Computed values

cubic yttrium indium nitride Y6In2N [Fm-3m, #225], Tl substituting for In (Tl_In), on 1 of 8 sublattice sites; HSE; ΔE_sub 0.28 eV